First-principles data

With HSE06, we obtain for a La–Li defect pair (La_Hf–Li_i) in monoclinic hafnium dioxide an Eb for Fermi energy at mid-gap (positive = bound) of 0.36 eV and an Eb for neutral defects (positive = bound) of 5.05 eV.